With ωB97M-V/SMD//B3LYP-D4 with no outer waters, we obtain for [Fe(HCO3)(OH)(H2O)4]⁺(aq) (octahedral, sextet, ligand bound by 1 O, protonated at O; ligand, in any protonation state: carbonate) a Wiberg bond index (WBI) for Fe–O(ligand) of 0.32, a Fe-OH bond order (Wiberg) of 0.68, a minimum Fe–water Wiberg bond order of 0.18 and a maximum iron–water bond order (Wiberg) of 0.20.